Compound & Space group & System & Method & Result \\
\hline
CaLu3Pd4 & Im-3m & wavelength: 633, thickness: 10 & PBEsol & least plasma energy over polarisations 6.15 eV; reflectance at 633 nm 68 %; plasmonic quality −ε1/ε2 at 633 nm 1.24; lightness L* 78; redness a* 9; yellowness b* 19 \\
LiCaAuSn & F-43m & - & PBEsol & density 7.58 g/cm³; states at Fermi level 0.12 per eV per atom \\